DFT results

Crystal  Theory  Remark  Decadic logarithm of the reaction rate constant in cm³ per molecule per second at 100 °C in the high-pressure limit  Decadic logarithm of the reaction rate constant in cm³ per molecule per second at 200 °C in the high-pressure limit  Decadic logarithm of the reaction rate constant in cm³ per molecule per second at 300 °C in the high-pressure limit  Decadic logarithm of the reaction rate constant in cm³ per molecule per second at 400 °C in the high-pressure limit
gas-phase conversion of SiH2I2 to SiH2IOOH via protonolysis by H2O2 with release of HI  transition-state theory with Eckart tunneling on ωB97M-V//ωB97X-D3(BJ)  this method missed its lab check on rates; part of the path wasn't followed, so the barrier may be higher  -22.2  -20.5  -19.3  -18.5